At the PBEsol ΔSCF on r2SCAN+rVV10 geometries level, a C atom (in C4H10Ga; bonded to 2 H, C and Ga; one of 2 alike) of reacted GaEt3 (split into C4H10ClGa (with Cl from the slab, with no bond to the surface) and C2H5 (on Si)) on Si(100)-(2×1), with one Cl on each dimer atom (coverage 0.85 per nm²) (remark: not checked against measurements; other products may be lower) shows a core-level C 1s binding-energy shift (relative to C bonded to 2 H, C and Ga in gaseous GaEt3) of -0.69 eV. At the PBE0-D3(BJ)//ωB97X-D3(BJ) level, the gas-phase dissociation ZrMeF3 → ZrMeF2 + F (remark: not checked against measurements) shows a bond dissociation energy at 0 K of 6.71 eV. According to PBEsol + Boltzmann transport with a constant mean free path, Chevrel-phase NaMo₆Se₈ (relaxed using the r2SCAN functional) (remark: the same calculation in r2SCAN missed its lab check) has an apparent carrier density from the size of the mean Hall coefficient at 295 K of 1.05 ×10²² cm⁻³ and a Hall mobility at 295 K per nm of mean free path of 1.31 cm²/(V s). According to DFT-r2SCAN, one extra Rh atom in amorphous SiC:H containing 42% H (for q = +1, averaged over cells with only the lowest-energy site of each counted) (remark: the glass is a bond-switching model) has a net spin moment of 0 μB. According to DFT-r2SCAN, a freestanding 0.83-nm-diameter nanowire oriented along the [100] direction of cubic titanium nitride TiN (Fm3̄m) (24 atoms per unit cell, composition Ti₁₂N₁₂, T = 300 K, transport along the wire axis) (remark: not checked against measurements) has a ballistic conductance of 7.97 G₀, a ballistic conductance per cross-sectional area of 1.15 ×10¹⁵ S/m², a ratio to the bulk's ballistic conductance per area of 1.02 and a ratio to the bulk's conductivity (at the same constant relaxation time) of 0.908. According to r2SCAN+rVV10, P21/c HfO₂ co-doped with 12.5% Al and 6.25% Ti on the cation sublattice, charge-compensated by vacancies on 3.12% of O sites (cell and ions relaxed to zero stress, single Hf₂₆Al₄Ti₂O₆₂ SQS cell) (remark: not checked against measurements) has a shortest edge of the pseudocubic cell of 5.055 Å, a middle edge of the pseudocubic cell of 5.083 Å and a longest edge of the pseudocubic cell of 5.251 Å. According to r2SCAN + defect scattering theory, Cl_Si in orthorhombic titanium silicide TiSi₂ (Cmcm) (Si (4c), 1NN: Si, 2.38 Å) (remark: not checked against measurements) has a residual resistivity in the dilute limit (averaged over directions) of 18.0 μΩ cm per at.%, a residual resistivity in the dilute limit (along a) of 13.7 μΩ cm per at.%, a residual resistivity in the dilute limit (along b) of 31.0 μΩ cm per at.% and a residual resistivity in the dilute limit (along c) of 9.34 μΩ cm per at.%. According to HSE06 on r2SCAN geometries, a Zn atom (bonded to 4 O at 1.90 to 2.01 Å) in amorphous In-Zn oxide (In:Zn = 1:5) (defect-free, quenched sample 1) (remark: such values missed their lab check; a learned potential made the glass) has a quadrupole coupling C_Q of ⁶⁷Zn of -14.5 MHz. At the optB88-vdW//rev-vdW-DF2 level, PF₃ adsorbed on the Al-terminated RuAl(100) surface precovered with 7.4 Al atoms/nm² (surface cell area 1.07 nm²) (remark: the same calculation in rev-vdW-DF2 missed its lab check on clean surfaces; an adsorbate has partly split; an adsorbed state may be short-lived) shows a change in adsorption energy from the clean surface (positive if weaker) of 1.25 eV. At the optB88-vdW//rev-vdW-DF2 level, the reaction Ni(Me-amd)* + H* → Ni* + HMe-amd* on Al/Ni-terminated NiAl(110) (HMe-amd: N,N'-dimethylacetamidine, Me-amd: N,N'-dimethylacetamidinate) (remark: this method puts whole depositions too far uphill) shows a reaction energy (each species adsorbed separately) of 0.60 eV. According to rev-vdW-DF2 with HSE06 band edges, W_Sn in rutile SnO₂ (P4₂/mnm) (atoms exchanged with reservoirs of the pure elements) (remark: not checked against measurements) has a formation energy with Fermi level in mid gap of -3.14 eV and a most stable charge with Fermi level in mid gap of 2 e. At the (RPA+rSE)@PBEsol//r2SCAN+rVV10 level, the reaction N(surface) + 3 HCl(g) → 3 Cl(surface) + NH3(g) on initially bare β-Si3N4(10-10), after replacing 4.5 N per nm² by 3 Cl each (1.32 nm² cell) (remark: not checked against measurements; a rebuilt layer, which a real surface needn't reach) shows a mean reaction energy (from zero up to this coverage) of -3.84 eV. According to a collision-limit estimate on ωB97M(2)//PBE0-D3(BJ), the gas-phase reaction SbH2(OtBu) → SbH2 + OtBu (remark: not checked against measurements) has a log10 of an upper bound on the high-pressure rate constant in s⁻¹ (200 °C) of -11.9, a log10 of an upper bound on the high-pressure rate constant in s⁻¹ (300 °C) of -6.6 and a log10 of an upper bound on the high-pressure rate constant in s⁻¹ (400 °C) of -2.9. According to r2SCAN ΔSCF on r2SCAN+rVV10 geometries, a C atom (bonded to 3 H and Ga; C-Ga 1.95 Å) of intact adsorbed GaMe3 on InGaZnO₄ (amorphous, bare surface) (coverage 0.86 × 10¹⁴ cm⁻²) (remark: its lab check passed, but had no case like this; one small patch, and a learned potential made the glass; at best metastable, as a reacted form is lower) has a core-level C 1s binding energy (from the vacuum level of the adsorbate-free surface, calibrated to one measured line) of 289.09 eV. At the LDA on r2SCAN+rVV10 geometries level, a capacitor at V = 0 (film: wurtzite Al₀.₇₅Y₀.₂₅N (0001), both electrodes: NiSi₂ (111) with Si termination) (8 cation planes thick, ordered alloy with zigzag chains of the rarer cation, fluorite-type NiSi2 strained to fit the film, abrupt single-domain model) (remark: the same calculation in HSE06 missed its lab check) shows an electron barrier (interface that the polarization points away from) of 1.21 eV, an electron barrier (interface that the polarization points toward) of 0.89 eV, a hole barrier (interface that the polarization points away from) of 1.55 eV and a hole barrier (interface that the polarization points toward) of 1.88 eV. According to DFT-PBEsol, Cl substituting for Si at the coincidence interface of tetragonal WSi2(110) with Si-terminated 3C-SiC(111) (one impurity atom per 0.71 nm², near-coincidence match of 4:9 surface cells, in-plane rotation 0.2°, misfit accommodated by straining SiC -1.7% and -2.5%) (remark: the same calculation in r2SCAN missed its lab check; an idealized interface, with no sites tried inside the SiC; includes a transfer of charge that parted faces wouldn't have) has a Rice-Wang change in the work of separation per solute atom (negative if embrittling) (solute on the SiC fracture surface) of -2.24 eV.